DFT results

compound	symmetry	case	method	remark	result
gaseous Ta(NtBu)Br3	-	name: tribromo(tert-butylimido)tantalum	PBE0-D3(BJ)//ωB97X-D3(BJ)	not checked against measurements	vertical ionization energy 9.16 eV; adiabatic ionization energy 8.78 eV; vertical electron affinity 1.01 eV; adiabatic electron affinity 1.32 eV; anion vertical detachment energy 1.79 eV
reaction Ti(CH3)CpCl2* → TiCpCl2* + CH3* on Al-terminated γ-TiAl(110)	-	-	optB88-vdW//rev-vdW-DF2	the same calculation in rev-vdW-DF2 missed its lab check; the barrier may be far too high, as the path may not begin at the reactant's lowest pose; DFT didn't follow the whole path	activation barrier from the adsorbed reactant 0.57 eV
MgO	-	P atom occupying an O lattice site, M_tot = 1 μ_B at q = +2, M_tot = 2 μ_B at q = +1	r2SCAN	one charge is never the lowest (negative U); this method missed its lab check	transition level above valence band (+2/+1) 0.77 eV; transition level below conduction band (+2/+1) 4.92 eV
polar orthorhombic (Pca21) Hf0.5Zr0.5O2 with Ti on 6.25% of the cation sites	-	(111) film at -1% biaxial strain, one quasi-random Hf15Zr15Ti2O64 cell	HSE06 on r2SCAN+rVV10 geometries	not checked against measurements	theoretical band gap (counting any defect levels) 4.72 eV
RuO3 adsorbed on Ru(10-15)	-	-	r2SCAN+rVV10//rev-vdW-DF2	the same calculation in rev-vdW-DF2 missed its lab check on binding energies	harmonic free energy of adsorption at 10 Pa (200 °C) -5.59 eV; harmonic free energy of adsorption at 10 Pa (300 °C) -5.30 eV; harmonic free energy of adsorption at 10 Pa (400 °C) -5.02 eV
wurtzite Ga0.75Sc0.25N with La on 16.7% of the cation sites	-	stress-free, one quasi-random Ga28Sc12La8N48 cell	r2SCAN	not checked against measurements	electromechanical coupling kt² 7.5 %
AlRh	Pm-3m	Al substituting for Rh at the (110) antiphase boundary, shift vector 1/2[1-11], laterally offset from the ideal fault structure	r2SCAN	not checked against measurements	segregation energy (on the site nearest the fault plane, negative if bound) -1.397 eV
bare (110)-oriented molybdenum surface	-	C atom (bonded to 3 C and Ru; one of 2 alike) of intact adsorbed Ru(EtCp)2, θ = 0.89 nm⁻²	PBEsol ΔSCF on r2SCAN+rVV10 geometries	not checked against measurements; partly dissociated, with a bond stretched by over 18%	core-level C 1s binding-energy shift (relative to C bonded to 3 C and Ru in gaseous Ru(EtCp)2, after adding the adsorbate-free surface's work function) -0.81 eV
cubic BN	-	B vacancy defect, charge -2, spin 1/2, about C3v symmetry, nucleus: N with 3 B at 1.47 to 1.48 Å, 2.77 Å from the atom with the most spin, mean of 3 alike	r2SCAN on HSE06 geometries	in a test radical the isotropic part was over 25% off the all-electron value	isotropic ¹⁴N hyperfine coupling a 6.54 MHz; axial ¹⁴N hyperfine coupling b (A∥ = a + 2b) 3.40 MHz
Ba₃Ge₂N₂	P2₁/m	geometry optimized at the r²SCAN level, axis convention b < a < c	HSE06	without dispersion, so weakly bound layers or chains may lie too far apart	mean Fermi velocity 5.34 ×10⁵ m/s
alpha-MoSi₂	-	N atom occupying a Si lattice site	PBEsol	not checked against measurements	lowest principal value of the elastic dipole (positive if it expands the crystal) -9.9 eV; middle principal value of the elastic dipole (positive if it expands the crystal) -9.9 eV; highest principal value of the elastic dipole (positive if it expands the crystal) 11.7 eV
RuO4 adsorbed on bare W(110)	-	coverage 0.88 per nm², intact	RPA@PBEsol//r2SCAN+rVV10	not checked against measurements; the RPA's k-mesh may be too coarse; partly dissociated, with a bond stretched by over 18%; at best metastable, as a reacted form is lower in r2SCAN+rVV10	adsorption energy (negative if bound) -8.09 eV